Computed values

Within r2SCAN, BaBC$_{3}$N$_{3}$(CN) (C2/m) is found to have an electronic dielectric constant of 2.60, a lowest Γ-point optical vibrational wavenumber of -188 1/cm and a frequency of the highest optical mode at the Γ point (LO–TO splitting included) of 2272 1/cm.
Within r2SCAN, SmBi(PO$_{4}$)$_{2}$ (P2$_{1}$) is found to have an electronic dielectric constant of 3.73, a frequency of the lowest-lying optical mode of 63 1/cm, a frequency of the highest optical mode at the Γ point (LO–TO splitting included) of 1170 1/cm and a Reststrahlen band width (Re ε < 0) within 770–1250 cm⁻¹ of 7 1/cm.
NaGaS$_{2}$ (I4/mcm) was studied in r2SCAN, where its electronic dielectric constant equals 4.84, its frequency of the lowest-lying optical mode equals 73 1/cm, its frequency of the highest optical mode at the Γ point (LO–TO splitting included) equals 397 1/cm and its ν(Na) for oscillation in unison with its own images equals 122 1/cm.
CaZn$_{2}$As$_{2}$ (P$\bar{3}$m1) was studied in HSE06, where its electronic dielectric constant equals 10.22, its lowest Γ-point optical vibrational wavenumber equals 74 1/cm and its frequency of the highest optical mode at the Γ point (LO–TO splitting included) equals 248 1/cm.
magnesium indium telluride (MgIn$_{2}$Te$_{4}$) (I$\bar{4}$) was studied in r2SCAN, where its electronic dielectric constant equals 7.54.
Within r2SCAN, CsAlO2 (Immm) is found to have an electronic dielectric constant of 2.57, a lowest Γ-point optical vibrational wavenumber of -52 1/cm and a frequency of the highest optical mode at the Γ point (LO–TO splitting included) of 857 1/cm.
RbNbO3 (Pm-3m) was studied in HSE06, where its electronic dielectric constant equals 5.44, its lowest Γ-point optical vibrational wavenumber equals -307 1/cm and its frequency of the highest optical mode at the Γ point (LO–TO splitting included) equals 738 1/cm.
Within HSE06, Ta$_{2}$O$_{3}$F$_{4}$ (Cmcm) is found to have an electronic dielectric constant of 2.93, a lowest Γ-point optical vibrational wavenumber of 42 1/cm and a frequency of the highest optical mode at the Γ point (LO–TO splitting included) of 1053 1/cm.
Li$_{2}$CaHfF$_{8}$ (I$\bar{4}$) was studied in r2SCAN, where its electronic dielectric constant equals 2.24, its frequency of the lowest-lying optical mode equals 120 1/cm, its frequency of the highest optical mode at the Γ point (LO–TO splitting included) equals 602 1/cm and its ν(Li) for oscillation in unison with its own images equals 415 1/cm.
Sc2Te3 (Immm) was studied in r2SCAN, where its electronic dielectric constant equals 12.07.
Within HSE06, magnesite (MgCO3) (R-3c) is found to have an electronic dielectric constant of 2.61, a lowest Γ-point optical vibrational wavenumber of 210 1/cm and a frequency of the highest optical mode at the Γ point (LO–TO splitting included) of 1648 1/cm.
Within r2SCAN, BaHSI (P63mc) is found to have an electronic dielectric constant of 3.32.
Hf$_{2}$PoO$_{6}$ (P$\bar{3}$1m) was studied in r2SCAN, where its electronic dielectric constant equals 5.39, its lowest Γ-point optical vibrational wavenumber equals 70 1/cm, its frequency of the highest optical mode at the Γ point (LO–TO splitting included) equals 684 1/cm, its Reststrahlen band width (Re ε < 0) within 30–330 cm⁻¹ equals 65 1/cm and its lowest polar phonon frequency equals 100 1/cm.
Li$_{2}$HgO$_{2}$ (I4/mmm) was studied in r2SCAN, where its electronic dielectric constant equals 4.53.
Within r2SCAN, Na5VS4Cl2 (Amm2) is found to have an electronic dielectric constant of 3.47.
Within r2SCAN, Cs$_{2}$PoSeS (Cc) is found to have an electronic dielectric constant of 6.38, a lowest Γ-point optical vibrational wavenumber of 35 1/cm, a frequency of the highest optical mode at the Γ point (LO–TO splitting included) of 298 1/cm and a mean polar phonon frequency of 62 1/cm.